r2SCAN+D4 gives a neutral In vacancy (site 2 of 2) in InSbSTe2 (P1) (30-atom cell, from the pure elements) (remark: doubtful) a formation energy of 2.15 eV. As measured, MgSe (zincblende, F-43m) has a band gap of 4.0 eV. HISS predicts that tetragonal magnesium selenide (P4_2/mnm) has a theoretical widest gap near the Fermi level of 4.076 eV and a theoretical gap between filled and empty levels of 4.076 eV. HSE06 predicts that the (010) surface of La3In2Ga2 (C2/m) (6.2 Å film) (remark: doubtful: it includes the strain energy of another functional's geometry) has a surface energy of 0.96 J/m2. PBEsol predicts that Ga4AlP4Sb (Cm) has a formation energy of -0.34 eV/atom. r2SCAN+D3(BJ) predicts that Bi2As2Se4TeS (P2/m) has a theoretical band gap of 0.46 eV. TM gives a (010)-oriented surface of monoclinic N3 Sc1 W1 (P2_1/m) (5.2 Å film) a theoretical band gap of 1.25 eV. TPSS predicts that nitrogen replacing oxygen in rutile-type ruthenium(IV) oxide (1 in 16) (remark: doubtful: it includes the strain energy of another functional's geometry) has a substitution energy of 2.57 eV. MS-PBEl predicts that bromine replacing oxygen (site 1 of 3) in orthorhombic Cu3 O5 Sr2 (Cmmm) (20% Br) has a density of states within about 0.4 eV of the Fermi level of 0.162 states/eV per atom. PBEsol gives a neutral scandium vacancy in cubic Ni2 Sc1 Zr1 (Fm-3m) (32-atom cell, from the pure elements) (remark: doubtful) a formation energy of 2.43 eV. r2SCAN predicts that Sc2GaAlO6 (R-3) has an elastic Debye temperature of 690.0 K. AM05 gives rhombohedral As4 La8 P1 Se3 (R-3m) a density of states within about 0.4 eV of the Fermi level of 0.356 states/eV per atom. r2SCAN+D3(BJ) predicts that a 2D form of tetragonal Se2 Ta5 (I4/mmm) (1 layer) has a cleavage energy of 0.76 J/m2. PBEsol predicts that tetragonal ordered Hf0.5Ti2.5NbN4 (I4/mmm) has a lattice constant a of 6.073 Å and a lattice constant c of 8.598 Å. PBEsol predicts that the (100) surface of GaAl2As3 (Pmn21) (4.0 Å film) has an ionization energy of 5.53 eV. r2SCAN gives a (010)-oriented surface of monoclinic S5 Sc6 Se1 (C2/m) (5.5 Å film) a surface energy of 1.17 J/m2. PBEsol predicts that tetragonal Ba1 Bi2 Zn2 (I4/mmm) has a density of states within about 0.4 eV of the Fermi level of 0.275 states/eV per atom. HSE06 gives a (010) slab of Hf2 Ir1 O8 Ti1 (about 10 Å thick ({110} on the underlying tetragonal axes), with S for the outermost O) a theoretical band gap of 0.00 eV. TPSS gives hexagonal Ca5 Mg1 (P-62m) a density of states within about 0.4 eV of the Fermi level of 1.156 states/eV per atom. PBEsol gives Hf substituting for Ti in TiNi2Sn (Fm-3m) (1 in 8) a substitution energy of -0.11 eV. HSE06 gives a (110)-oriented surface of tetragonal Al3 Ni2 Ru3 Ti2 (P4mm) (4.3 Å film) a theoretical band gap of 0.00 eV. r2SCAN gives a (100) slab of Sn1 Te5 (about 11 Å thick, with S for the outermost Te) a density of states within about 0.2 eV of the Fermi level of 0.483 states/eV per atom. PBEsol predicts that a (001)-oriented surface of monoclinic Nb1 Rh1 (P2_1/m) (9.7 Å film) has a work function of 4.10 eV. DD-r2SCANH gives sodium replacing calcium in monoclinic Ca1 Hf1 La2 O6 (P2_1/c) (1 in 4) (remark: doubtful: the run may have ended in a false, metastable or unconverged electronic or spin state) a theoretical widest gap near the Fermi level of 6.484 eV, a theoretical gap between filled and empty levels of 0.000 eV and a largest spin moment on one atom of 0.169 μB. HSE06 gives Ca substituting for Mg in MgSiO3 post-perovskite (Cmcm) (1 in 12) a lattice constant a of 2.692 Å, a lattice constant b of 9.154 Å, a lattice constant c of 6.664 Å, a mean distance from the doped site to its 8 nearest neighbours of 2.267 Å and a change in volume per atom of 1.517 %. PBEsol gives tetragonal Co4 Ni1 Pd2 Pt3 (P4/mmm) an elastic constant C13 of 176.1 GPa, an elastic constant C33 of 323.7 GPa, an elastic constant C44 of 140.5 GPa, a largest spin moment on one atom of 1.921 μB, a Poisson's ratio (Hill average) of 0.290 and a longitudinal speed of sound in a polycrystal of 5.242 km/s. r2SCAN predicts that a neutral germanium vacancy in rhombohedral Ge3 Hf1 N8 Si2 (R3m) (28-atom cell) has a mean outward shift of the defect site's first shell of neighbours of 0.072 Å and a largest shift of a host atom of 1.456 Å. LDA predicts that the (100) surface of Hf4Ru3Ir (I4/mmm) (11.4 Å film) has a density of states within about 0.2 eV of the Fermi level of 0.526 states/eV per atom. r2SCAN gives SrAu2Ge2 (Cmme) a lattice constant a of 6.322 Å, a lattice constant b of 6.362 Å and a lattice constant c of 10.70 Å. r2SCAN predicts that LaIr2SiGe (I212121) has a formation energy of -1.00 eV/atom. SCAN gives LaRh2P2 (P4/nmm) a density of states within about 0.4 eV of the Fermi level of 0.498 states/eV per atom. r2SCAN0 predicts that hydrogen replacing oxygen (site 1 of 4) in post-titanite CaGe2O5 (1 in 20) has a theoretical widest gap near the Fermi level of 3.189 eV, a theoretical gap between filled and empty levels of 2.481 eV, a net spin moment of the cell of 1 μB and a largest spin moment on one atom of 0.300 μB. PBEsol gives rhombohedral As1 Cu1 K2 P1 Rb3 (R3m) a bulk modulus of 19 GPa.